According to PBEsol on r2SCAN geometries, interstitial N (2.1 Å into the monoclinic HfO2(010) from the electrode's outer plane; nearest its centre are N at 0.0 Å, Ti at 2.1 Å and Hf at 2.2 Å) in a stack of monoclinic HfO<sub>2</sub>(010) sandwiched between TiN(001) electrodes (remark: atoms' shifts narrowly missed their lab check; one small model of the interface; the stack has a lower, rebuilt form; includes a wider rearrangement of the stack; atoms move off their sites) has an initial-state ΔBE(O 1s) due to the defect (avg. of 2 atoms, higher ΔBE of 2 site types 2.9 Å from defect center) of -0.30 eV, a change in N 1s binding energy on introducing the defect (initial-state model, single atom, lower in value of 2 kinds of site 2.9 Å from the defect centre) of -0.17 eV, a defect-induced N 1s XPS binding energy shift in the initial-state approximation for the one atom of the higher-valued of 2 types located 2.9 Å from the center of the defect of -0.08 eV, a change in N 1s binding energy on introducing the defect (initial-state model, single atom, lower in value of 2 kinds of site 3.0 Å from the defect centre) of -0.19 eV, a defect-induced N 1s XPS binding energy shift in the initial-state approximation for the one atom of the higher-valued of 2 types located 3.0 Å from the center of the defect of -0.13 eV and an initial-state O 1s XPS shift produced by the defect at a single atomic site 3.0 Å from its center of 0.49 eV.
At the PBEsol on HSE06 geometries level, a Si dangling bond (backed by three Si) (charge -1; 0.4 Å into the Si from the Si/SiO2 interface at the channel's upper face; nearest its centre are Si at 0.0 Å, Si at 2.3 Å and Si at 2.4 Å) in a stack of lanthanum-doped HfO<sub>2</sub>/SiO<sub>2</sub> on (001) silicon (remark: atoms' shifts narrowly missed their lab check; one small model of the interface) shows an initial-state O 1s XPS shift produced by the defect at a single atomic site 3.4 Å from its center of -0.20 eV, an initial-state Si 2p XPS shift produced by the defect at a single atomic site 3.5 Å from its center of -0.17 eV, a defect-induced Si 2p XPS binding energy shift in the initial-state approximation, averaged over 2 atoms located 3.7 Å from the center of the defect of -0.32 eV, a defect-induced O 1s XPS binding energy shift in the initial-state approximation, averaged over 2 atoms located 3.8 Å from the center of the defect of -0.12 eV, an initial-state Si 2p XPS shift produced by the defect at a single atomic site 3.9 Å from its center of -0.25 eV and a defect-induced Si 2p XPS binding energy shift in the initial-state approximation, averaged over the 3 atoms forming the lower-valued of 2 sets located 4.0 Å from the center of the defect of -0.29 eV.